Simulation summary

Formula  Case  Theory  Remark  Result
low-cristobalite SiO<sub>2</sub>(101) (single-silanol coverage: 4.9 nm⁻²)  band of the Si-O stretch of OH bonded to Si (mixed with the motion of the slab's own bonds; bend of OH bonded to Si; the higher in wavenumber of 2 such; one mode per cell) at the reacting site after the step O-H* + HfCl4 → O-HfCl3* + HCl, 1.6 nm² per periodic cell  GGA-PBEsol  not checked against measurements; the product may have lower forms; rough, from few k-points  IR band intensity per simulation cell (sum over both field directions parallel to the surface) 35 km/mol
hydroxyl-terminated monoclinic HfO<sub>2</sub>(-111) with 2.3 terminal and 2.3 bridged OH per nm²  band of the torsion of OH bonded to Hf (mixed with the Hf-O stretch of OH bonded to Hf; one mode per cell) at the reacting site before the step O-H* + SiMe3Cl → O-SiMe3* + HCl, 1.3 nm² per periodic cell  GGA-PBEsol  not checked against measurements; rough, from few k-points  IR band intensity per simulation cell (sum over both field directions parallel to the surface) 45 km/mol
β-Si<sub>3</sub>N<sub>4</sub>(0001) with NH<sub>2</sub> and NH coverages of 6.0 and 6.0 nm⁻²  band of the umbrella of CH3 bonded to N (4 modes per cell) at the reacting site after the step N-H* + HfCp(NMe2)3 → N-Hf(C5H5)(NMe2)2* + HNMe2, 1.5 nm² per periodic cell  GGA-PBEsol  not checked against measurements; the product may have lower forms; rough, from few k-points  IR band intensity per simulation cell (sum over both field directions parallel to the surface) 17 km/mol
adsorbate-free Si(100) with tilted dimers in a p(2×2) arrangement  band of the wag of CH2 bonded to C and N (mixed with the umbrella of CH3 bonded to C; 3 modes per cell) at the reacting site after the step Hf(NEtMe)4 → Hf(NEtMe)3* + NEtMe*, 1.2 nm² per periodic cell  r²SCAN+rVV10  not checked against measurements; this method's intensities are noisy on Si and Ge, and weak ones by twofold or more; the product may have lower forms  integrated IR absorption intensity per cell, polarised along the surface normal 9.1 km/mol
(2×1)-reconstructed Ge(100) surface with each dimer atom capped by a single H  band of the rock of CH3 bonded to N (the 2nd highest in wavenumber of 3 such; 3 modes per cell) at the reacting site after the step Ge-H* + Hf(NMe2)4 → Ge-Hf(NMe2)3* + HNMe2, 1.3 nm² per periodic cell  r²SCAN+rVV10  not checked against measurements; this method's intensities are noisy on Si and Ge, and weak ones by twofold or more; the product may have lower forms  integrated IR absorption intensity per cell, polarised along the surface normal 3.6 km/mol
AlN(10-10) surface with each top-layer Al capped by one NH<sub>2</sub> and each top-layer N by one H  band of the antisymmetric deformation of CH3 bonded to N (12 modes per cell) at the reacting site after the step N-H* + Hf(NMe2)4 → N-Hf(NMe2)3* + HNMe2, 0.9 nm² per periodic cell  GGA-PBEsol  not checked against measurements; the product may have lower forms; rough, from few k-points  IR band intensity per simulation cell (sum over both field directions parallel to the surface) 89 km/mol
hydrogen-terminated Si<sub>0.5</sub>Ge<sub>0.5</sub>(100) (2×1 reconstruction, one hydrogen atom at each end of every dimer)  band of the bend of SiH bonded to two Ge and Si (2 modes per cell) at the reacting site after the step Si-H* + Hf(NMe2)4 → Si-Hf(NMe2)3* + HNMe2, 1.2 nm² per periodic cell  r²SCAN+rVV10  not checked against measurements; this method's intensities are noisy on Si and Ge, and weak ones by twofold or more; one random arrangement of the alloy; the product may have lower forms  integrated IR absorption intensity per cell, polarised along the surface normal 0.1 km/mol
hydroxylated monoclinic ZrO2(-111), with 2.3 terminal OH, 2.3 bridging OH and 2.3 H2O per nm²  band of the torsion of OH bonded to Zr (3 modes per cell), 1.3 nm² cell  GGA-PBEsol  not checked against measurements  integrated IR absorption intensity per cell, polarised along the surface normal 0.5 km/mol